DFT results

crystal  case  theory  remark  nuclear quadrupole coupling constant C_Q of ¹⁷O [MHz]
non-crystalline InGaZnO₄  O atom (bonded to 1 In, 1 Ga and 2 Zn; 2.50 Å from the defect) at an O vacancy (charge +2; the missing O was bonded to 1 In, 2 Ga and 1 Zn; nearest metals In at 2.3 Å, Zn at 2.3 Å, Ga at 2.4 Å, Ga at 2.7 Å and Ga at 2.9 Å)  HSE06 on r²SCAN geometries  such values missed their lab check; a learned potential made the glass; includes a lasting rearrangement of the glass  -3.05